| crystal | case | functional | remark | atomic spin population (Voronoi partitioning) [electrons] |
|---|---|---|---|---|
| elemental silicon-I | Ge-vacancy complex (Ge_Si–v_Si), charge -1, spin 3/2, about C3v symmetry, nucleus: Si with 4 Si at 2.36 to 2.37 Å, 2.37 Å from the atom with the most spin, mean of 3 alike | r2SCAN on HSE06 geometries | the ground state is unsure | 0.042 |